Simulation summary

bixbyite In2O3 (space group Ia-3), interstitial Na, charge +1, no free-carrier scattering, 1e20 defects/cm³, 300 K, relaxation-time approximation / r²SCAN + T-matrix and Boltzmann transport (remark: this method missed its lab check on dopants that give free carriers; the defect's scattering is probably a little low) / phonon frequency (below which 50% of the heat is carried) 1.5 THz / phonon mean free path (below which 50% of the heat is carried) 130 nm
wurtzite aluminum nitride, Ru_i, +2 charge state, 1 × 10²⁰ defects per cm³, at 300 K within the relaxation time approximation, excluding scattering by free carriers / HSE06 (partly with r²SCAN force constants) + T-matrix and Boltzmann transport (remark: the same calculation in r2SCAN missed its lab check on dopants that give free carriers; the defect's scattering is probably a little low) / phonon frequency (below which 50% of the heat is carried) 3.1 THz / phonon mean free path (below which 50% of the heat is carried) 360 nm